{"formula": "amorphous form of InGaZnO4", "case": "In atom (neighbours O at 2.08, 2.08, 2.09, 2.12 and 2.28 Å; nearest metal Ga at 3.00 Å; 2.53 Å from the defect) at an O vacancy holding two H (charge +1; as two H on metals; the missing O was bonded to 3 In and 1 Zn; nearest metals Zn at 1.7 Å, In at 2.3 Å, In at 2.3 Å, In at 2.5 Å and Zn at 3.0 Å)", "xc": "HSE06 on r2SCAN geometries", "remark": "a learned potential made the glass; the structure isn't a minimum in HSE06; this method's Ga and In couplings were 30 to 70% too small in two measured radicals; the isotropic part lacks core polarization; this form is never the stable one in HSE06", "¹¹⁵In hyperfine tensor average (Axx + Ayy + Azz)/3 [MHz]": -25.8, "¹¹⁵In HFCC (smallest-magnitude principal component) [MHz]": -22.0, "¹¹⁵In A-tensor principal value (middle by absolute value) [MHz]": -27.3, "¹¹⁵In hyperfine coupling tensor principal component (largest in magnitude) [MHz]": -28.0}
{"formula": "electron-impact cracking of Co(CO)2(NO)(PH3) gas to Co(CO)2(PH3)⁺ + NO + 2e⁻", "xc": "ωB97M-V//ωB97X-D3(BJ)", "remark": "not checked against measurements; far from the other functionals; spin-contaminated", "thermodynamic energy threshold E_thr at 0 K [eV]": 7.86}
{"formula": "bare Cu(111)", "case": "surface Cu atom (bonded to 9 Cu, and to Zr of the adsorbate; 0.3 Å below the adsorbate-free surface's top heavy atom) beside intact adsorbed ZrI4, coverage 1.14 per nm²", "xc": "PBEsol ΔSCF on r2SCAN+rVV10 geometries", "remark": "its lab check passed, but had no case like this", "BE(Cu 2p3/2) relative to the Fermi edge with single-line experimental calibration [eV]": 933.31, "Cu 2p3/2 CLS relative to the substrate component [eV]": 0.50}
{"formula": "W on free-standing 1L h-BN with a V_B whose 3 under-coordinated rim atoms are replaced by O", "case": "at its landing site", "xc": "r2SCAN+rVV10", "Bader effective charge of W, positive for electron loss [e]": 0.06, "site-projected moment of W (Hirshfeld scheme) [μ_B]": 5.64, "total magnetisation [μ_B]": 6, "shortest W-O distance [Å]": 2.97}
{"formula": "hydroxylated m-ZrO2(-111) surface (4.5 bridging OH/nm²)", "case": "reaction O-H* + HfCp2Me2 → O-Hf(C5H5)2Me* + CH4 (HfCp2Me2 = bis(cyclopentadienyl)dimethylhafnium), 1.33 nm² slab cell, gas phase at 10 Pa", "xc": "transition-state theory on ωB97M-V//r2SCAN+rVV10", "remark": "r2SCAN+rVV10 missed its lab check on sticking probabilities", "log10 of the backward rate constant (s⁻¹) at 250 °C": -8.5, "log10 of the reaction probability at 250 °C": -0.9}
{"formula": "wurtzite indium mononitride", "sg": "P63mc", "case": "germanium atom occupying an indium lattice site, +1 charge state, excluding phonon scattering by free carriers, isotropic average", "xc": "HSE06 (partly with r2SCAN force constants) + T-matrix and Boltzmann transport", "remark": "the same calculation in r2SCAN missed its lab check on dopants that give free carriers; the defect's scattering is probably a little low", "defect concentration giving ΔκL/κL,0 = −10% at 300 K [per cm³]": 7.6e+18, "defect concentration giving ΔκL/κL,0 = −50% at 300 K [per cm³]": 1.7e+20}
{"formula": "gaseous GaH2(NHtBu)", "xc": "PBE0-D3(BJ)", "dipole moment of the molecule, μ [D]": 1.03, "HOMO energy, E_HOMO [eV]": -6.75, "calculated HOMO/LUMO gap, ΔEH-L [eV]": 5.96, "zero-point vibrational correction [kJ mol⁻¹]": 399.1, "S⦵(298 K) [J/(mol K)]": 379, "strongest IR band position (harmonic) [cm⁻¹]": 2002}
{"formula": "fifth intermediate in the aqueous cleavage of the Si-N bond of Si(NH2)3-NHSiH3 (a cluster model of silicon nitride) by H3PO4 with H3O⁺", "case": "3 further explicit waters, etchant at 1 mol/L, its parts already together, associative path; at this point: adduct", "xc": "ωB97M-V/SMD//B3LYP-D4", "Si-N Wiberg bond order (bond to the leaving group)": 0.47, "charge of the central Si in Knizia's intrinsic atomic orbital scheme [e]": 1.74, "leaving-nitrogen IAO charge [e]": -0.92}
{"formula": "gas-phase dissociation B(iPr)Cl2⁺ → B(iPr)Cl + Cl⁺", "xc": "ωB97M-V//ωB97X-D3(BJ)", "remark": "not checked against measurements", "0 K dissociation energy [eV]": 8.41}
{"formula": "gas-phase dissociative electron attachment e⁻ + ZnMe(Me-amd) → ZnMe + Me-amd⁻", "case": "Me-amd: N,N'-dimethylacetamidinato", "xc": "ωB97M-V//ωB97X-D3(BJ)", "remark": "not checked against measurements", "thermodynamic energy threshold E_thr at 0 K [eV]": 1.98}
{"formula": "Si(111), with one H on each top Si atom", "case": "removal of one surface atom as SiH(g), 1.15 nm² cell", "xc": "rev-vdW-DF2//r2SCAN+rVV10", "remark": "not checked against measurements; an upper bound", "minimum removal energy over the sites sampled, any ligands coming from the surface [eV]": 6.39}
{"formula": "one Co atom on unsupported 1T-PtSe2 monolayer with one missing Pt atom", "xc": "r2SCAN+rVV10", "remark": "not checked against measurements; may not be converged; a trap on the path costs more to leave; from below, a trap on the path costs more to leave", "Ea for penetration of the sheet from above, from the landing site [eV]": 0.09, "activation energy for passing through the sheet from below, starting from the landing site [eV]": 2.68}
{"formula": "the reaction CH3OH* → CH3* + OH* on Rh(111) precovered with 9.9 CO per nm²", "case": "1.01 nm² cell", "xc": "RPBE//rev-vdW-DF2", "remark": "not checked against measurements", "energy of reaction with all species adsorbed separately [eV]": 1.02}
{"formula": "gas-phase reaction PtF5 → PtF4 + F", "xc": "a collision-limit estimate on r2SCAN-D4//PBE0-D3(BJ)", "remark": "not checked against measurements; spin-orbit coupling is treated only roughly", "log10 of an upper bound on the high-pressure rate constant in s⁻¹ at 200 °C": -0.2, "log10 of an upper bound on the high-pressure rate constant in s⁻¹ at 300 °C": 2.8, "log10 of an upper bound on the high-pressure rate constant in s⁻¹ at 400 °C": 4.8}
{"formula": "SiH3-covered Si-terminated Mo3Si(110)", "case": "slab cell with a surface area of 1.35 nm²", "xc": "rev-vdW-DF2", "remark": "not checked against measurements; lies above a mixture of thinner and denser layers in rev-vdW-DF2", "integral formation energy per adsorbate at 7.4 nm⁻², SiH4(g)/H2(g) references [eV]": -0.44}
{"formula": "gas-phase dissociation SiH3Me → SiH3 + CH3", "xc": "CCSD(T)//ωB97X-D3(BJ)", "remark": "not checked against measurements", "bond strength (BDE, 0 K) [eV]": 3.73}